DFT results

ionizing collision of an electron with a free MoOCl4 molecule producing MoOCl3 + Cl⁺ + 2e / B2GP-PLYP-D3(BJ)//ωB97X-D3(BJ) (remark: not checked against measurements) / Eth (thermochemical, 0 K): 15.10 eV
monoclinic (P21/c) HfO2 with Ce on 12.5% of the cation sites, clamped to the polar phase's (001) plane at +2% biaxial strain, in its own lowest orientation, one quasi-random Hf28Ce4O64 cell / PBEsol (remark: not checked against measurements) / smallest of the three pseudocubic lattice parameters: 5.173 Å / bpc (apc ≤ bpc ≤ cpc): 5.173 Å / longest edge of the pseudocubic cell: 5.371 Å
gallium arsenide, boron atom occupying an arsenic lattice site (BAs), defects of charge -2 at 1 × 10²⁰ cm⁻³, no scattering by free electrons or holes / HSE06 (partly with r²SCAN force constants) + T-matrix and Boltzmann transport (remark: the same calculation in r2SCAN missed its lab check on dopants that give free carriers; the defect's scattering is probably a little low) / average phonon-defect relaxation rate 1/τ at 0.5 THz, force-constant change only: 0.0031 ns⁻¹ / average phonon-defect relaxation rate 1/τ at 1 THz, force-constant change only: 0.074 ns⁻¹ / average phonon-defect relaxation rate 1/τ at 1.5 THz, force-constant change only: 0.65 ns⁻¹ / average phonon-defect relaxation rate 1/τ at 2 THz, force-constant change only: 6.5 ns⁻¹ / average phonon-defect relaxation rate 1/τ at 3 THz, force-constant change only: 38 ns⁻¹ / average phonon-defect relaxation rate 1/τ at 4 THz, force-constant change only: 2.8 ns⁻¹
InF3(01-12), reaction InCl2* + F* → In vacancy + InFCl2(g) at a top In atom (originally bonded to 6 F), 1.17 nm² cell / RPBE//r²SCAN+rVV10 (remark: not checked against measurements; a state may be metastable) / energy cost of releasing the etch product from the surface into the gas phase: 2.22 eV